We ran r2SCAN+rVV10 on Re_3 on hydroxylated monoclinic HfO2(-111), terminal OH density 2.3 nm⁻², bridging OH density 2.3 nm⁻² (putative global minimum, including any reaction with the surface) (remark: it reacts with the surface, and a lower structure may well be missing) and found that its shortest Re-Re distance within the cluster is 2.24 Å, its shortest distance to a surface H atom is 1.67 Å, its net Bader charge on the cluster is 1.11 e, its net Hirshfeld spin moment on the cluster is 0.8 μB and its adhesion energy against the free cluster frozen in this shape (positive if bound) is 7.34 eV.